Computed values

non-crystalline InGaZnO4, O atom (bonded to 1 In, 1 Ga and 1 Zn; 3.20 Å from the defect) at interstitial H (charge -1; as H on metal; nearest metals Zn at 1.7 Å, In at 1.9 Å, Zn at 2.6 Å, Zn at 3.4 Å and Ga at 3.4 Å) by HSE06 on r2SCAN geometries (remark: such values missed their lab check; a learned potential made the glass; usually not the lowest form at this charge) => nuclear quadrupole coupling constant C_Q of ¹⁷O 6.11 MHz